First-principles data

At the HISS level, trigonal NaCaYF<sub>6</sub> in #143 shows a CBM effective mass of 0.60 m_0. According to DFT (r2SCAN), cubic YPdCd<sub>4</sub> in #216 has a calculated E<sub>gap</sub> of 0.00 eV.